Q: What does HSE12s give for a Zn atom occupying a Ga lattice site (Zn_Ga) in Ca₅InGa₂ (I4/mcm) (doped with 25% zinc)?
A: The N(E) within ~0.4 eV of E_F is 0.631 states/eV per atom.

Task: estimate the BEEF-vdW result for Ca₃PtZn₃ (P1̄).
Answer: N(E) within ~0.4 eV of E_F 0.607 states/eV per atom

Task: estimate the DFT-PBEsol result for V6MnCo (P4/mmm).
Answer: N(E) within ~0.4 eV of E_F 0.858 states/eV per atom

Task: estimate the TASK result for a Cu atom occupying an Au lattice site (Cu_Au) in LaAuSi (P6₃/mmc) (doped with 25% copper).
Answer: N(E) within ~0.4 eV of E_F 0.389 states/eV per atom

Task: estimate the hybrid DFT (HSE06) result for neutral antisite Ca on the Zr sublattice (Ca_Zr) in CaZrCu₂ (P4/mmm) (periodic cell with 32 atoms).
Answer: N(E) within ~0.4 eV of E_F 0.600 states/eV per atom

Task: estimate the hybrid DFT (HSE06) result for a neutral Ti-site vacancy (V_Ti) in Ba₃Ti₂O₆ (I4/mmm) (periodic cell with 44 atoms).
Answer: N(E) within ~0.4 eV of E_F 0.144 states/eV per atom

Q: What does TM give for an As atom occupying a Ge lattice site (As_Ge) in Ta₃GeN (Cmcm) (site fraction 1/6)?
A: The N(E) within ~0.4 eV of E_F is 0.449 states/eV per atom.

Task: estimate the mBEEF result for Mn substituting for Co in Co2HfSi2 (I4/mmm) (1 in 10).
Answer: N(E) within ~0.4 eV of E_F 0.466 states/eV per atom

Q: What does TM give for a Ge atom occupying an In lattice site (Ge_In) in HfAuIn (P6̄m2) (site fraction 1/12) (remark: doubtful)?
A: The N(E) within ~0.4 eV of E_F is 0.468 states/eV per atom.

Task: estimate the DFT (r2SCAN) result for a Ni atom occupying a Pd lattice site (Ni_Pd) in Sr₂PdAuIn₄ (Amm2) (site fraction 1/4).
Answer: N(E) within ~0.4 eV of E_F 0.394 states/eV per atom

Q: What does r²SCAN+SOC give for Cl substituting for P in YRu4P12 (Im-3) (1 in 24)?
A: The N(E) within ~0.4 eV of E_F is 0.106 states/eV per atom.

Q: What does DFT (r2SCAN) give for a Ga atom occupying a Pt lattice site (Ga_Pt) in LaPtCu₄ (F4̄3m) (site fraction 1/4)?
A: The N(E) within ~0.4 eV of E_F is 0.428 states/eV per atom.

Q: What does optPBE-vdW give for a Ni atom occupying a Mo lattice site (Ni_Mo) in A15 Mo₃Pt (Pm3̄n) (site fraction 1/24)?
A: The N(E) within ~0.4 eV of E_F is 1.007 states/eV per atom.

Task: estimate the hybrid DFT (HSE06) result for a neutral C vacancy (next to 4 Nb and 2 V) in NbVC (C2/m) (36-atom cell).
Answer: N(E) within ~0.4 eV of E_F 0.409 states/eV per atom

Q: What does DFT (LDA) give for Cs₂IrClBr₅ (I4mm)?
A: The N(E) within ~0.4 eV of E_F is 0.781 states/eV per atom, the spin polarization near the Fermi level is -20.42 % and the maximum local spin moment is 0.514 μ_B.

Task: estimate the r²SCAN+SOC result for a Ta atom occupying a Hf lattice site (Ta_Hf) in HfRhPtAl (I4̄m2) (site fraction 1/8).
Answer: N(E) within ~0.4 eV of E_F 0.416 states/eV per atom